| Crystal | Case | Functional | Remark | Result |
|---|---|---|---|---|
| one absorbed water molecule (undissociated or split into a hydroxyl pair) in an amorphous oxide with cation ratio In:Ga:Zn = 3:1:2 | at a site beside a void where it rests at charge 0 as two hydroxyls, with O bonded to In at 2.19 Å, In at 2.21 Å, In at 2.27 Å, and O bonded to Zn at 2.03 Å, In at 2.10 Å, Fermi level at the conduction band minimum, against water vapour | hybrid DFT (HSE06) | a learned potential made the glass; not checked against measurements, and a related check on crystals missed; without dispersion; one site in one model; includes a lasting rearrangement of the glass | E_form, charge state 0 -1.19 eV |
| Al(C2H5)2(ads) on RuAl(100) with Al termination | - | RPBE//rev-vdW-DF2 | the same calculation in rev-vdW-DF2 missed its lab check | formation energy referenced to solid Al and gas-phase CH4 and H2 3.41 eV |
| substitutional fluorine impurity (F_O) in amorphous InGaZnO4 | n-type limit (E_F at the CBM), chemical potentials set by ½F2 and ½O2, original first shell of the O site: Zn at 1.91 Å, In at 2.09, 2.18 and 2.27 Å | DD-PBE0 | a learned potential made the glass; not checked against measurements; one site in one model | E_form, charge state +1 -0.03 eV; E_form, charge state -1 0.05 eV |
| O_i defect in amorphous In-Ga oxide, cation ratio In:Ga = 1:1 | at a site where it rests at charge 0 as a peroxide ion, with O bonded to Ga at 1.97 Å, In at 2.23 Å, In at 2.53 Å, and O bonded to Ga at 1.85 Å, In at 2.34 Å, Fermi level at the conduction band minimum, against ½O2 | DFT (r2SCAN) | a learned potential made the glass; not checked against measurements, and a related check on crystals missed; one site in one model | E_form, charge state 0 0.97 eV; E_form, charge state -2 -1.20 eV |